Crystal  Symmetry  System  Theory  Result
Ge2Te5  C2/m  +5.4% shear strain between [100] and [010]  vdW-DF-C09  energy relative to the unstrained cell 6.078 meV/atom; shear stress 1.156 GPa
monoclinic ZnAl2GeN4  Pm  fixed ZnAl2SnN4 cell  rev-vdW-DF2  calculated smallest direct gap 1.121 eV